DFT results

Compound	Space group	System	Method	Result
AgAl7	Fmmm, #69	-	hybrid DFT (HSE06)	mean density of states in a window of roughly ±0.2 eV centred on EF 0.307 states/eV per atom
NbZr2CN2	I4mm, #107	-	DFT (PBEsol)	incompressibility 274 GPa
RbLiCdTe2	I-4m2	-	DFT (PBEsol)	electron band mass 0.15 m0
Sr4YSc7O16	Pm, #6	at 2 GPa	DFT (PBEsol)	lowest zone-centre optic mode frequency (negative when imaginary) 90.35 cm-1; mean clamped-ion dielectric constant 4.551; directionally averaged long-wavelength refractive index 2.133